First-principles data

crystal; case; method; remark; result
homogeneous gas reaction in which SiH₂Cl₂ and AlI₃ swap ligands to yield SiHCl₂I and AlHI₂; -; PBE0-D3(BJ)//ωB97X-D3(BJ); not checked against measurements; enthalpy of reaction at 298 K 62.9 kJ mol⁻¹
NbF₃_ads → NbF₂_ads + F_ads on silicon-terminated NbSi₂(10-12); -; harmonic transition-state theory on optB88-vdW//rev-vdW-DF2; "the same calculation in rev-vdW-DF2 missed its lab check on barriers; the surface itself rearranges; no saddle, as the path falls straight to the products"; "base-10 logarithm of the forward reaction rate constant in s⁻¹ at 200 °C 11.3; base-10 logarithm of the forward reaction rate constant in s⁻¹ at 300 °C 11.6; base-10 logarithm of the forward reaction rate constant in s⁻¹ at 400 °C 11.7; log10 of the backward rate constant in site⁻¹ s⁻¹ at 300 °C and unit coverages 10.0"
gas-phase reaction Si3H8 → Si(SiH3)2 + H2; -; ωB97M(2)//PBE0-D3(BJ); "the same calculation in ωB97M-V missed its lab check; the saddle lies below the separated products"; enthalpy of activation, ΔH‡, at T = 298 K for one step 201.9 kJ mol⁻¹
gaseous n-C3F7OCH3⁺; doublet, in loosely held pieces, cation of: heptafluoropropyl methyl ether; ωB97X-D3(BJ); -; "smallest C–H separation 1.097 Å; smallest C–O separation 1.236 Å; smallest C–F separation 1.262 Å; shortest C-C distance 1.533 Å"